Computed values

r2SCAN+rVV10 with independent particles and r2SCAN+rVV10's gap, where absorption reaches 1 per μm run on BiInCs2H2 (Imm2) (remark: by direct transitions alone, 0.12 eV above the indirect gap) finished: photon energy at which the absorption coefficient reaches 1 μm⁻¹ = 1.61 eV
r2SCAN with independent particles and HSE06's gap, where absorption reaches 1 per μm run on Sn3SeS2 (P2_1/c), gap: HSE06, wavelength: 1550, thickness: 500 (remark: by direct transitions alone, 0.34 eV above the indirect gap) finished: photon energy at which the absorption coefficient reaches 1 μm⁻¹ = 1.67 eV